Calculated properties

According to r2SCAN, PdAu2Zn2 in R-3m has an electronic density of states at the Fermi level N(EF) of 0.21 per eV per atom. At the r2SCAN level, La3Pt4Au2 in C2/m shows a ρλ along the worst axis of 38.7 ×10⁻¹⁶ Ω m². At the r2SCAN level, tetragonal Ag2YLa in P4/mmm shows a net magnetization of 0.0 Bohr magnetons per atom. According to r²SCAN+rVV10, Fr5HF4 in I4/m has a me* (∥ ab) of 0.79 m_0 and an electron effective mass me* along the c direction of 0.41 m_0. According to r2SCAN, monoclinic ScYCa2Se4 in P2/m has a wavelength at the reflectance minimum of 540 nm and a reflectance at the dip of 6 %. At the r²SCAN+rVV10 level, monoclinic SnIn2YSe4 in P2/m shows an interband part of Im ε(ω) at a photon energy of 3 eV of 13 and an interband part of Im ε(ω) at a photon energy of 5 eV of 10. At the r2SCAN level, Ca2AuN in Cmcm shows a wavelength at the reflectance minimum of 390 nm and a reflectance at the dip of 32 %. At the r²SCAN+rVV10 level, tetragonal Al2CuAgTe4 in I-4 shows a valence-band separation Ev1 − Ev2 of 0.04 eV. At the r²SCAN+U level, cubic PuLiCs2Cl6 in Fm-3m shows an atomic volume of 30 Å3/atom. According to r2SCAN, Ca2AuGa in Amm2 has an electric field gradient Vzz at Ga of 5.09 ×10²¹ V/m², an EFG asymmetry parameter η at the Ga site of 0.35, a magnitude of e²qQ/h at the Ga site of 21.0 MHz and a highest nuclear quadrupole resonance frequency of gallium of 10.7 MHz. At the r²SCAN+U level, monoclinic CuCsAsO4 in C2/m shows a minimum arsenic–oxygen bond distance d_min of 1.65 Å, a minimum copper–oxygen bond distance d_min of 1.90 Å and a minimum cesium–oxygen bond distance d_min of 3.00 Å. According to r²SCAN+rVV10, PbS in P63/mmc has a me* (∥ ab) of 0.25 m_0 and an electron effective mass me* along the c direction of 0.16 m_0. When PbS (Fm-3m) is measured, the electron mass is 0.1 m_e. At the r2SCAN level, Sr2Pt6SnSi in C2/m shows an electronic density of states at the Fermi level N(EF) of 0.28 per eV per atom. According to r2SCAN, cubic BeTi in Pm-3m has a mean Bader effective charge QB of Ti of 0.96 e and a mean Bader effective charge QB of Be of -0.96 e. At the r²SCAN+rVV10 shifted to the HSE06 gap level, triclinic PtC10N2H8Cl2F2 in P-1 shows a refractive index in the long-wavelength limit of 1.84, a clamped-ion dielectric permittivity ε(∞) of 3.40, a n at 589 nm of 1.90, a birefringence Δn at long wavelengths of 0.320, a birefringence (λ = 589 nm) of 0.370 and an Abbe value of 21. At the r2SCAN level, Sr2Ni2Zn in C2/c shows a mean Bader basin volume V_Bader of Sr of 20.8 Å^3, a mean Bader basin volume V_Bader of Ni of 24.0 Å^3 and a mean Bader basin volume V_Bader of Zn of 22.8 Å^3.